DFT results

| compound | space group | system | method | remark | result | observed |
|---|---|---|---|---|---|---|
| L12 FePt3 | - | (001)-plane biaxial strain: -1.6% | PET-OMat-S (machine-learned potential) | not the ground state | frequency of the lowest Γ-point optical mode (negative values denote imaginary frequencies) 99.47 cm⁻¹ | - |
| Cu1 Ga3 P2 Se2 | P-4m2, #115 | - | DFT-PBEsol | - | C13 60.16 GPa; C33 113.5 GPa; C44 50.75 GPa; ν_VRH 0.282; polycrystalline longitudinal elastic wave velocity vl 5.154 km s⁻¹; polycrystalline transverse sound velocity 2.838 km s⁻¹ | - |
| niobium monosulfide (NbS) | P-6m2, #187 | - | DFT-PBEsol | - | ab-plane electron-phonon resistivity at 300 K 20.17 μΩ cm; phonon-limited resistivity along the c axis at 300 K 11.29 μΩ cm; λ 0.554; mean free path le of conduction electrons at 300 K 5.165 nm | - |
| Zr4NiGe | I422 | - | DFT-PBEsol | - | C33 124.6 GPa; C44 53.54 GPa; isotropically averaged Drude plasma energy 2.921 eV; bare in-plane plasma frequency ωp,ab 2.641 eV; unscreened plasma frequency along c 3.412 eV; orientation-averaged ρλ product 15.09 10⁻¹⁶ Ω m² | - |
| Al2Se5 | C2/m | -3% uniaxial strain along [010] | HSE06+D3(BJ) | doubtful: the k-points may have missed a band edge, or a crossing of bands | computed smallest direct gap 2.307 eV | - |
| Li2Zn2AsP | Cm | - | DFT-PBEsol | doubtful | low-frequency dielectric constant 22 | - |
| Mo2 Ni1 Pt1 | Pmm2, #25 | - | DFT-HSE06 | doubtful: it includes the strain energy of another functional's geometry | E_form -0.1 eV atom⁻¹ | - |
| Cd1 H1 Na2 Sb1 | P4/mmm, #123 | - | vdW-DF2 | - | electronic DOS in a window of about ±0.2 eV centered on the Fermi energy 0.194 states/eV per atom | - |
| Mo2 Pd1 V3 | P4/mmm, #123 | - | BLYP | doubtful: it includes the strain energy of another functional's geometry | E_form -0.1 eV atom⁻¹ | - |
| Cd1 N1 Sc3 | Pm-3m, #221 | - | MACE-MPA-0 (machine-learned potential) | - | volume per atom 18 Å³/atom | - |
| Ag1 Ca2 Cd1 | Fm-3m, #225 | - | HSE12s | - | electronic DOS in a window of about ±0.2 eV centered on the Fermi energy 0.810 states/eV per atom; Fermi velocity averaged over the Fermi surface 6.361 10⁵ m/s; Voigt–Reuss–Hill shear modulus 15.38 GPa; aggregate Young's modulus Y (VRH) 39.71 GPa; C11 45.46 GPa; C12 24.76 GPa | - |
| B1 Ca1 Pt3 | P4mm, #99 | lattice fixed to that of LaPt3B | DFT-PBEsol | - | electron-phonon resistivity at 300 K 18 μΩ cm | - |
| C3 I1 N1 | P2_1/m, #11 | - | HSE06+D3 | - | I-site bond distance averaged over the first neighbor shell 1.970 angstrom | - |
| Bi1 F4 Se4 Y3 | P3m1, #156 | - | r2SCAN+D3(BJ) | - | electron effective mass 0.39 m₀ | - |
| Al1 In3 S6 | Cm, #8 | under 2 GPa | rVV10 | - | volume per atom 22 Å³/atom | - |
| Ag2 Br1 Cl5 Pb2 | Cm, #8 | - | HSEsol | - | volume per atom 32 Å³/atom | - |
| Pt3B | P6322 | - | PET-OMAD-S (machine-learned potential) | - | volume per atom 13 Å³/atom | - |
| Hf4InAl | P-6m2 | - | PET-OMat-S (machine-learned potential) | - | C44 49.81 GPa; ν_VRH 0.289; polycrystalline longitudinal elastic wave velocity vl 3.930 km s⁻¹; polycrystalline transverse sound velocity 2.140 km s⁻¹; elastic Debye temperature θD 258.1 K | - |
| InNi2Ga | P4/mmm | - | DFT-r2SCAN | - | electron-phonon resistivity at 300 K 10 μΩ cm | - |
| Nb2Al | I4/mmm | - | HSEsol+SOC | - | frequency of the lowest Γ-point optical mode (negative values denote imaginary frequencies) 167.4 cm⁻¹ | - |
| Br1 Cl1 Ge1 Y2 | C2/m, #12 | - | r2SCAN+D3(BJ) | - | mean nearest-neighbour (NN) distance of chlorine for a coordination number of 3 2.809 angstrom; mean nearest-neighbour (NN) distance of bromine for a coordination number of 3 2.954 angstrom | - |
| O1 S1 Sb1 | I4/mmm, #139 | uniaxial [110] strain of -2% | HISS | doubtful | computed band gap 0.7 eV | - |
| BaGa3In | I4mm | on the lattice of BaGa3Al | DFT-PBEsol | - | computed band gap 0.0 eV | - |
| Fe3Pt6MnNi2 | C2/m | - | MS0 | not the ground state; doubtful: it includes the strain energy of another functional's geometry | E_form -0.3 eV atom⁻¹ | - |
| Ga2 In1 P3 | P3m1, #156 | - | SG4 | - | computed smallest direct gap 1.005 eV | - |
| gallium(III) telluride (Ga2Te3) | R-3m, #166 | - | DFT-r2SCAN | - | electronic DOS in a window of about ±0.2 eV centered on the Fermi energy 0.335 states/eV per atom | - |
| NiCu4 | I4/m | - | DFT-r2SCAN | - | frequency of the lowest Γ-point optical mode (negative values denote imaginary frequencies) 168.1 cm⁻¹ | - |
| PtIr2Cu3 | P-6m2 | +0.75% biaxial strain in the (0001) plane | r2SCAN-L | - | volume per atom 14 Å³/atom | - |
| WS3 | P4/nmm | - | r2SCAN+rVV10 | - | computed band gap 0.0 eV | - |
| Hf1 Li1 N1 O1 | P-6m2, #187 | - | PBEsol on HSE06 bands with spin–orbit coupling | - | 300 K electron mobility averaged over x, y and z 90.93 cm²/(V s); μe,ab (300 K) 130.6 cm²/(V s); μn (∥ c, T = 300 K) 11.61 cm²/(V s) | - |
| zirconium(IV) nitride (Zr3N4) | R-3m, #166 | - | DFT-r2SCAN | - | length of lattice vector a 3.434 angstrom; unit cell dimension c 25.36 angstrom; crystal density 6.339 g/cm^3; mean nearest-neighbor separation 2.152 angstrom; d_min(Zr–first shell) 2.052 angstrom; d_max from Zr to its first coordination shell 2.286 angstrom | Zr3N4 (cubic (c-Zr3N4), I-43d): density 7.15 g/cm³ |
| FeSi-type ruthenium monosilicide | - | uniaxial [110] strain of +1% | DFT-HSE06 | - | crystal density 8.309 g/cm^3; mean nearest-neighbor separation 2.364 angstrom; d_min(Si–first shell) 2.359 angstrom; d_max from Si to its first coordination shell 2.943 angstrom; average Poisson strain -0.256 % | unstrained RuSi (FeSi type, P213): density 8.25 g/cm³ |